Calculations on a substitutional Pd impurity at the Co site (Pd_Co) (site 1 of 5) in Co4Fe (P-6m2) (x_Pd = 4.17%) with DFT (r2SCAN) yield an electronic density of states near the Fermi level (within about 0.4 eV) of 0.882 states/eV per atom, a degree of spin polarisation around E_F of -71.07 %, a total spin magnetic moment of the cell of 55.56 Bohr magnetons and a largest atomic spin magnetic moment of 2.706 Bohr magnetons.